First-principles data

BiMnVO5 in P-1, (113) surface, ending in Bi0.5O (out of BiMnVO5) over half a plane of BiMnVO5, Bi0.5MnVO4 (out of BiMnVO5) and BiMnVO5, from the bulk band edges | r²SCAN+U | ionization potential 5.65 eV
Y2(CN2)3 in C2/m, (110) surface, ending in CN2 over Y, from the bulk band edges | HSE | ionization potential 6.43 eV
weberite CrF₇Na₂Ni, (110) facet, half a layer of F termination above F and 2 F, from the bulk band edges | HSE | ionization potential 8.24 eV
Pd2P2O7 in C2/c, (100) surface, ending in half a plane of Pd over O, from the bulk band edges | r²SCAN | ionization potential 6.46 eV
Sr2OsH6 in Fm-3m, (331) surface, ending in 2 H over SrH, from the bulk band edges | r²SCAN | ionization potential 4.08 eV
ordered Cd₀.₇₅Zn₀.₂₅O in Pmn2₁, #31, (100) facet, CdZnO₂ termination above O, from the bulk band edges | HSE | ionization potential 6.87 eV
titanium tantalum oxide (TiTa₃O₆) in R3̄, #148, (101̄1) facet, O termination above O and Ta, from the bulk band edges | r²SCAN+U | ionization potential 4.46 eV
barium oxide (BaO₃) in Aea2, #41, (011) facet, half a layer of O termination above Ba, from the bulk band edges | HSE | ionization potential 4.57 eV
Li4UO5 in I4/m, (001) surface, ending in Li4UO5 over Li4UO5, from the bulk band edges | HSE | ionization potential 5.80 eV
terbium gallium oxide (Tb₃GaO₆) in Cmc2₁, #36, (010) facet, 2 O termination above O, from the bulk band edges | r²SCAN (remark: 4f levels left out) | ionization potential 7.03 eV
calcium tin telluride (Ca₅SnTe₆) in C2/m, #12, (101̄) facet, Ca₅SnTe₆ termination above Ca₅SnTe₆, from the bulk band edges | r²SCAN+rVV10 | ionization potential 4.66 eV
sodium palladium oxide (Na₂Pd₃O₄) in Immm, #71, (011) facet, half a layer of Pd termination above O, from the bulk band edges | HSE | ionization potential 4.62 eV
Al₂Ca₂O₇Si in P2₁, #4, (101̄) facet, O termination above AlO, from the bulk band edges | r²SCAN | ionization potential 6.96 eV
Cs3(B12H12)Cl in R-3m, (10-11) surface, ending in half a plane of Cs2Cl over H, from the bulk band edges | HSE | ionization potential 6.40 eV
samarium erbium sulfide (SmEr₃S₆) in P2₁/m, #11, (301̄) facet, S termination above 2 S, S and 2 S, from the bulk band edges | r²SCAN (remark: 4f levels left out) | ionization potential 6.40 eV
rhombohedral CuLaO₃, (101̄1) facet, half a layer of LaO termination above O, from the bulk band edges | r²SCAN | ionization potential 5.07 eV